Task: estimate the GGA-PBEsol result for hexagonal Ru-Ir-Co compound Ru₂IrCo(112̄0) in P6̄m2 (thickness t = 5.3 Å).
Answer: surface energy 3.49 J/m2

Q: What does PET-OMAD-S (machine-learned potential) give for the (100) surface of NaAlI4 in I-4 (7.1 Å film)?
A: The surface energy is 0.01 J/m2.